cubic ZrSi (Fm-3m), on the lattice of ZrAs | GGA-PBE | electronic density of states near the Fermi level (within about 0.2 eV): 0.260 states/eV per atom | ⟨v_F⟩: 4.290 10⁵ m/s | VRH shear modulus G: 43.19 GPa | E_VRH: 113.0 GPa | C11: 230.4 GPa | C12: 32.49 GPa
orthorhombic ordered GaP0.2Sb0.8 (Imm2) | MACE-MPA-0 (machine-learned potential) | atomic volume: 27.7 Å³/atom
super-Cmcm InSb, +0.8% uniaxial strain along [001] | GGA-PBEsol | electronic density of states near the Fermi level (within about 0.4 eV): 0.379 states/eV per atom | E_strain: 0.380 meV/atom | σ (uniaxial, tension positive): 0.487 GPa
tetragonal TaWCo6 (P4/mmm), +0.8% biaxial strain in the (001) plane | r²SCAN | lattice parameter a: 3.610 Å | cell parameter along the c axis: 7.108 Å | density ρ: 12.88 g cm⁻³ | nearest-neighbor distance averaged over all atoms: 2.515 Å | minimum first-shell distance around W: 2.503 Å | longest W bond length in the first coordination shell: 2.552 Å
trigonal B2NP (P3m1), +1% biaxial strain in the (11-20) plane | PET-MAD-S 1.6 (machine-learned potential) | E_strain: 2.695 meV/atom | mean in-plane normal stress in the tension-positive convention: 4.983 GPa
Ga2AlP2As (P3m1) | GGA-PBE | direction-averaged hole mass m_h (harmonic mean): 0.177 m_0 | VRH shear modulus G: 46.44 GPa | E_VRH: 115.0 GPa | C11: 143.2 GPa | C12: 42.30 GPa
tetragonal CdSnO2 (I4mm) | GGA-PBEsol | density ρ: 6.069 g cm⁻³ | nearest-neighbor distance averaged over all atoms: 2.167 Å | lattice parameter a: 3.864 Å | cell parameter along the c axis: 9.642 Å | average distance from the Cd site to its 4 nearest neighbors: 2.277 Å
cubic Ti4Ni7Ge6 (Im-3m) | PW91 (remark: doubtful) | electronic density of states near the Fermi level (within about 0.4 eV): 0.887 states/eV per atom